Within HSE, Al2Ga3AsN2P2 in #8 is found to have a calculated minimum direct band gap of 0.281 eV.

Within r²SCAN, LuSbO4 in #12 (remark: doubtful) is found to have a hole eff. mass (directional harmonic avg.) of 5.958 m0.

Within GGA-PBEsol, In2Ga3As4Sb in #160 is found to have a minimum optical phonon frequency ω_min at the Γ point (imaginary modes negative) of 28.30 cm⁻¹, an average κ_L at room temperature of 5.753 W m-1 K-1, an in-plane (⊥ c) lattice thermal conductivity at room temperature of 6.950 W m-1 K-1 and a Tr(κ_L)/3 at room temperature with zero isotopic mass variance of 5.792 W m-1 K-1.

Within PET-OMAD-S (machine-learned potential), CsRbSe in P4/nmm is found to have a Hill shear modulus of 5.91 GPa, a polycrystalline Young's modulus (Hill) of 15.51 GPa, a C11 of 22.87 GPa, a C12 of 5.08 GPa, a C13 of 10.92 GPa and a C33 of 27.84 GPa.

TiHfCN in #160 was studied in GGA-PBEsol, where its cell volume per atom equals 10.8 A^3/atom.

Zn2Hg4Se5Te in P3m1 (+1% biaxial strain in the (10-10) plane) was studied in GGA-PBEsol (remark: without LO-TO splitting), where its maximum zone-center phonon frequency (no LO-TO splitting) equals 212 cm⁻¹.

Within GGA-PBEsol, KRbCs2I4 in #65 is found to have a K_0 of 11 GPa.

Within GGA-PBEsol, Al4InSbAs4 in #44 (ε_biax = +0.5% in the (001) plane) (remark: doubtful) is found to have a static dielectric constant ε_0 of 13.2.

Within GGA-PBEsol, Au5Mo in #65 (remark: not the ground state) is found to have a K_0 of 175 GPa.

InZnAgSe3 in #8 was studied in r²SCAN, where its CBM effective mass equals 0.08 m0.

Within MACE-MPA-0 (machine-learned potential), CuScMg in #189 is found to have a minimum optical phonon frequency ω_min at the Γ point (imaginary modes negative) of 93.59 cm⁻¹.

IrTiCa in #129 was studied in SOGGA11, where its formation energy per atom equals -0.64 eV/atom.